Computed values

Ca4Bi2O (I4/mmm)
functional: r2SCAN+rVV10
rms displacement at 298 K (Ca, c): 0.126 Å
rms displacement at 298 K (Ca, perpendicular to c): 0.099 Å
rms displacement at 298 K (Bi, c): 0.092 Å
rms displacement at 298 K (Bi, perpendicular to c): 0.098 Å
rms displacement at 298 K (O, c): 0.267 Å
rms displacement at 298 K (O, perpendicular to c): 0.082 Å

Na2Mo2O7 (Cmce, No. 64)
functional: DFT (r2SCAN)
rms displacement at 298 K (O, a): 0.111 Å
rms displacement at 298 K (O, b): 0.119 Å
rms displacement at 298 K (O, c): 0.126 Å

Ca3Si2P4 (P21/c)
functional: DFT (r2SCAN)
rms displacement at 298 K (P, a): 0.083 Å
rms displacement at 298 K (P, b): 0.087 Å
rms displacement at 298 K (P, c): 0.084 Å

Sr2P2Se6 (P21/c)
functional: r2SCAN+rVV10
rms displacement at 298 K (Sr, a): 0.133 Å
rms displacement at 298 K (Sr, b): 0.119 Å
rms displacement at 298 K (Sr, c): 0.122 Å
rms displacement at 298 K (P, a): 0.105 Å
rms displacement at 298 K (P, b): 0.102 Å
rms displacement at 298 K (P, c): 0.102 Å

TiGeO4 (Cmmm, No. 65)
functional: DFT (r2SCAN)
rms displacement at 298 K (O, a): 0.067 Å
rms displacement at 298 K (O, b): 0.069 Å
rms displacement at 298 K (O, c): 0.060 Å

Y2CoMnO6 (P2_1/c, No. 14)
functional: r2SCAN+U
rms displacement at 298 K (Mn, a): 0.054 Å
rms displacement at 298 K (Mn, b): 0.054 Å
rms displacement at 298 K (Mn, c): 0.054 Å
rms displacement at 298 K (O, a): 0.074 Å
rms displacement at 298 K (O, b): 0.073 Å
rms displacement at 298 K (O, c): 0.075 Å

CaBiRuO6 (P-31c)
functional: DFT (r2SCAN)
rms displacement at 298 K (O, c): 0.096 Å
rms displacement at 298 K (O, perpendicular to c): 0.089 Å

ZrSe2S (P2_1/m, No. 11)
functional: r2SCAN+rVV10
rms displacement at 298 K (S, a): 0.100 Å
rms displacement at 298 K (S, b): 0.103 Å
rms displacement at 298 K (S, c): 0.116 Å

Ca2CdAs2 (Cmc21)
functional: r2SCAN+rVV10
rms displacement at 298 K (As, a): 0.086 Å
rms displacement at 298 K (As, b): 0.096 Å
rms displacement at 298 K (As, c): 0.121 Å

WMo2O6 (P42/mnm)
functional: r2SCAN+U
rms displacement at 298 K (W, c): 0.053 Å
rms displacement at 298 K (W, perpendicular to c): 0.056 Å
rms displacement at 298 K (Mo, c): 0.055 Å
rms displacement at 298 K (Mo, perpendicular to c): 0.058 Å
rms displacement at 298 K (O, c): 0.069 Å
rms displacement at 298 K (O, perpendicular to c): 0.079 Å

CaAsP (Pm)
functional: DFT (r2SCAN)
rms displacement at 298 K (P, a): 0.099 Å
rms displacement at 298 K (P, b): 0.086 Å
rms displacement at 298 K (P, c): 0.110 Å

LaY(AsO4)2 (I-4, No. 82)
functional: DFT (r2SCAN)
rms displacement at 298 K (La, c): 0.063 Å
rms displacement at 298 K (La, perpendicular to c): 0.069 Å
rms displacement at 298 K (Y, c): 0.068 Å
rms displacement at 298 K (Y, perpendicular to c): 0.071 Å
rms displacement at 298 K (As, c): 0.067 Å
rms displacement at 298 K (As, perpendicular to c): 0.059 Å

MnHf(AsO4)2 (I-4m2)
functional: r2SCAN+U
rms displacement at 298 K (O, c): 0.077 Å
rms displacement at 298 K (O, perpendicular to c): 0.094 Å

Ca2RhZrO6 (P2_1/c, No. 14)
functional: DFT (r2SCAN)
rms displacement at 298 K (Zr, a): 0.060 Å
rms displacement at 298 K (Zr, b): 0.057 Å
rms displacement at 298 K (Zr, c): 0.060 Å
rms displacement at 298 K (O, a): 0.080 Å
rms displacement at 298 K (O, b): 0.080 Å
rms displacement at 298 K (O, c): 0.081 Å

Mg3Fe2O7 (Cmc21)
functional: r2SCAN+U
rms displacement at 298 K (O, a): 0.078 Å
rms displacement at 298 K (O, b): 0.075 Å
rms displacement at 298 K (O, c): 0.078 Å

Tb3FeAlS7 (P6_3, No. 173)
functional: DFT (r2SCAN)
rms displacement at 298 K (Tb, c): 0.092 Å
rms displacement at 298 K (Tb, perpendicular to c): 0.093 Å
rms displacement at 298 K (Fe, c): 0.094 Å
rms displacement at 298 K (Fe, perpendicular to c): 0.114 Å
rms displacement at 298 K (Al, c): 0.078 Å
rms displacement at 298 K (Al, perpendicular to c): 0.092 Å

La(SO4)Cl (P2_1/c, No. 14)
functional: DFT (r2SCAN)
rms displacement at 298 K (La, a): 0.082 Å
rms displacement at 298 K (La, b): 0.083 Å
rms displacement at 298 K (La, c): 0.105 Å
rms displacement at 298 K (S, a): 0.077 Å
rms displacement at 298 K (S, b): 0.083 Å
rms displacement at 298 K (S, c): 0.092 Å

SrFe2O4 (P21/m)
functional: r2SCAN+U
rms displacement at 298 K (O, a): 0.072 Å
rms displacement at 298 K (O, b): 0.078 Å
rms displacement at 298 K (O, c): 0.074 Å

double perovskite La2MgTiO6
functional: DFT (r2SCAN)
rms displacement at 298 K (Ti, a): 0.062 Å
rms displacement at 298 K (Ti, b): 0.063 Å
rms displacement at 298 K (Ti, c): 0.062 Å
rms displacement at 298 K (O, a): 0.080 Å
rms displacement at 298 K (O, b): 0.085 Å
rms displacement at 298 K (O, c): 0.082 Å

LiSbO3 (Pnna, No. 52)
functional: DFT (r2SCAN)
rms displacement at 298 K (O, a): 0.072 Å
rms displacement at 298 K (O, b): 0.083 Å
rms displacement at 298 K (O, c): 0.080 Å

Ba2VO(PO4)2 (C2/c, No. 15)
functional: r2SCAN+U
rms displacement at 298 K (P, a): 0.076 Å
rms displacement at 298 K (P, b): 0.091 Å
rms displacement at 298 K (P, c): 0.071 Å
rms displacement at 298 K (O, a): 0.109 Å
rms displacement at 298 K (O, b): 0.121 Å
rms displacement at 298 K (O, c): 0.107 Å

Sr2NbN3 (C2/c, No. 15)
functional: DFT (r2SCAN)
rms displacement at 298 K (Sr, a): 0.104 Å
rms displacement at 298 K (Sr, b): 0.083 Å
rms displacement at 298 K (Sr, c): 0.087 Å
rms displacement at 298 K (Nb, a): 0.067 Å
rms displacement at 298 K (Nb, b): 0.068 Å
rms displacement at 298 K (Nb, c): 0.067 Å

Ba8Te4Se3S (R-3m)
functional: r2SCAN+rVV10
rms displacement at 298 K (S, c): 0.116 Å
rms displacement at 298 K (S, perpendicular to c): 0.116 Å

ABW-type LiZnPO4·H2O
functional: DFT (r2SCAN)
rms displacement at 298 K (H, a): 0.216 Å
rms displacement at 298 K (H, b): 0.241 Å
rms displacement at 298 K (H, c): 0.346 Å
rms displacement at 298 K (P, a): 0.091 Å
rms displacement at 298 K (P, b): 0.100 Å
rms displacement at 298 K (P, c): 0.106 Å

Cs2Hg3Se4 (Ibam, No. 72)
functional: r2SCAN+rVV10
rms displacement at 298 K (Se, a): 0.152 Å
rms displacement at 298 K (Se, b): 0.149 Å
rms displacement at 298 K (Se, c): 0.149 Å

CaMgAg (Pnma)
functional: DFT (r2SCAN)
rms displacement at 298 K (Ag, a): 0.122 Å
rms displacement at 298 K (Ag, b): 0.118 Å
rms displacement at 298 K (Ag, c): 0.125 Å

BiInIrO6 (P-31c, No. 163)
functional: DFT (r2SCAN)
rms displacement at 298 K (Bi, c): 0.088 Å
rms displacement at 298 K (Bi, perpendicular to c): 0.094 Å
rms displacement at 298 K (In, c): 0.117 Å
rms displacement at 298 K (In, perpendicular to c): 0.067 Å
rms displacement at 298 K (Ir, c): 0.082 Å
rms displacement at 298 K (Ir, perpendicular to c): 0.059 Å

HgZnS2 (Pmc2_1, No. 26)
functional: DFT (r2SCAN)
rms displacement at 298 K (Hg, a): 0.158 Å
rms displacement at 298 K (Hg, b): 0.166 Å
rms displacement at 298 K (Hg, c): 0.163 Å
rms displacement at 298 K (Zn, a): 0.125 Å
rms displacement at 298 K (Zn, b): 0.129 Å
rms displacement at 298 K (Zn, c): 0.126 Å

KZnBe3F9 (P-6c2, No. 188)
functional: DFT (r2SCAN)
rms displacement at 298 K (F, c): 0.147 Å
rms displacement at 298 K (F, perpendicular to c): 0.128 Å

NbMnP (Pnma, No. 62)
functional: DFT (r2SCAN)
rms displacement at 298 K (Nb, a): 0.057 Å
rms displacement at 298 K (Nb, b): 0.063 Å
rms displacement at 298 K (Nb, c): 0.058 Å
rms displacement at 298 K (Mn, a): 0.059 Å
rms displacement at 298 K (Mn, b): 0.066 Å
rms displacement at 298 K (Mn, c): 0.058 Å

CsGdZnSe3 (Cmcm, No. 63)
functional: r2SCAN+rVV10
rms displacement at 298 K (Cs, a): 0.133 Å
rms displacement at 298 K (Cs, b): 0.129 Å
rms displacement at 298 K (Cs, c): 0.184 Å
rms displacement at 298 K (Gd, a): 0.088 Å
rms displacement at 298 K (Gd, b): 0.123 Å
rms displacement at 298 K (Gd, c): 0.091 Å

Cu2HgSiSe4 (I-42m, No. 121)
functional: DFT (r2SCAN)
rms displacement at 298 K (Cu, c): 0.144 Å
rms displacement at 298 K (Cu, perpendicular to c): 0.134 Å
rms displacement at 298 K (Hg, c): 0.160 Å
rms displacement at 298 K (Hg, perpendicular to c): 0.145 Å
rms displacement at 298 K (Si, c): 0.093 Å
rms displacement at 298 K (Si, perpendicular to c): 0.091 Å